Simulation summary

hexagonal Fe2 Ge1 La1 (P6₃/mmc, #194) by LDA (remark: doubtful: it includes the strain energy of another functional's geometry) → ΔEf -0.24 eV per atom
rhombohedral Ge4 Ir1 Ru3 (R3, #146) by r²SCAN → mean density of states in a window of roughly ±0.2 eV centred on EF 0.650 states/eV per atom
trigonal Cr1 Li1 S2 (P3̄m1, #164), in the unit cell of LiCrSe₂ by HSE → computed bandgap 2.36 eV
trigonal silicon telluride (Si₂Te₃) (P3̄1m, #162) by r²SCAN+rVV10 → R(589 nm) 41.19 %, RI at 589 nm 4.229, k at 589 nm 1.193, RI at 193 nm 1.173, k at 193 nm 2.529
B3AlNP3 (Amm2) by GFN1-xTB (tight binding) → bulk elastic modulus 139 GPa
tetragonal Al3 Ir1 Mn2 (P4/mmm, #123) by r²SCAN (remark: doubtful: it relaxed to a cell whose proportions differ from the given one's by over 8%) → magnetic moment per atom 0.89 Bohr magnetons per atom
tetragonal Al1 Rh2 Ta1 (P4/mmm, #123) by HSE → bulk elastic modulus 244 GPa
monoclinic C₂H₂Cl₄ (P2₁/c, #14), at 1 gigapascals by GW (G0W0@r²SCAN) → computed minimum direct energy gap 8.329 eV